Simulation summary

corundum-type gallium sesquioxide, Cl_O, +1 charge state, 1 × 10²⁰ defects per cm³, excluding scattering by free carriers, isotropic average / PBEsol (partly with r²SCAN force constants) + T-matrix and Boltzmann transport (remark: the same calculation in r2SCAN missed its lab check on dopants that give free carriers; the defect's scattering is probably a little low) / lattice thermal conductivity κL at 200 K: 22.4 W/(m·K) / lattice thermal conductivity κL at 400 K: 10.2 W/(m·K) / lattice thermal conductivity κL at 600 K: 6.78 W/(m·K)
sphalerite zinc telluride, P_Te, [defect] = 1×10²⁰ cm⁻³, q = -1, ignoring scattering from mobile carriers / HSE06 (partly with r²SCAN force constants) + T-matrix and Boltzmann transport (remark: the same calculation in r2SCAN missed its lab check on dopants that give free carriers; the defect's scattering is probably a little low) / lattice thermal conductivity κL at 200 K: 20.7 W/(m·K) / lattice thermal conductivity κL at 400 K: 10.5 W/(m·K) / lattice thermal conductivity κL at 600 K: 6.66 W/(m·K)